We ran DFT-r2SCAN on a slab cut parallel to the (110) plane of PdAl (ca. 10 Å thick, outermost aluminum exchanged for gallium) (remark: doubtful) and found that its density of states within about 0.2 eV of the Fermi level is 0.415 states/eV per atom.